DFT results

borosilicate glass with a 4:15 molar ratio of boron to silicon (model composition Si$_{30}$B$_{8}$O$_{72}$), reaction B-O + NH3 → B-NH2 + H-O of one molecule with one B-O bond, at one 1.37 Å bond picked for a low product, with the attacked B bonded to 3 O, and the leaving O to 2 B at an angle of 130° to the bond, before the molecule comes / r2SCAN+rVV10 (remark: the glass is a bond-switching model) / QTAIM charge of the attacked B center 2.44 e / Bader charge on the leaving O atom -1.63 e